Calculated properties

Calculations on Sc5AlN6 (space group C2/m, monoclinic) with r²SCAN yield a cell length a of 16.29 Å, a b of 3.139 Å, a c-axis length of 5.451 Å, a mass density of 4.238 g/cm3, a ⟨d_NN⟩ of 2.194 Å and a conventional unit cell angle β of 109.3 degrees. With GGA-PBEsol, we obtain for W2Mo5CrN8 (space group Pm, monoclinic) (under uniaxial strain of -1% in the [010] direction) a cell length a of 4.907 Å, a b of 2.792 Å, a c-axis length of 11.24 Å, a mass density of 10.91 g/cm3, a ⟨d_NN⟩ of 2.121 Å and a shortest bond length from Mo to its first coordination sphere of 2.097 Å.